First-principles data

[optB86b-vdW] WRe2 in P63/mmc: theoretical density = 20.18 g/cm3, signed distance to the hull of all other phases (positive above) = 168 meV per atom, density of states at the Fermi level = 0.98 per eV per atom
[HSE06] germanium dioxide in Pmn21: E_form = -1.67 eV/atom [experiment: GeO2 (phase not stated): formation enthalpy = -128.1 kcal/mol, or -1.852 eV/atom (298 K, apparently amorphous form, combustion calorimetry)]
[PBEsol] Ba2Pd in I41/amd, wavelength: 633, thickness: 10: minimum plasma frequency over polarization directions = 2.23 eV, intermediate-to-maximum principal plasma frequency ratio = 0.92, R(633 nm) = 46 %, −ε_1/ε_2 at 633 nm = 0.19, L* colour parameter = 74, red–green coordinate a* = -3
[r2SCAN+U+rVV10] CdNiO3 in R-3: cell volume per atom = 10.8 Å³/atom
[r2SCAN] vanadium monoxide in P63/mmc: compression modulus = 190 GPa
[r2SCAN] Pd5AgHg2 in P4/mmm: magnetic moment = 0.00 Bohr magnetons per atom
[r2SCAN] Li2Ca2Cu3Zn12 in R-3m: magnetic moment = 0.00 Bohr magnetons per atom
[r2SCAN] YLF in P4/nbm: theoretical density = 4.06 g/cm3, signed distance to the hull of all other phases (positive above) = 17 meV per atom, cohesive energy per atom = 5.58 eV/atom [experiment: LiYF4 (I41/a): density = 3.968 g/cm³]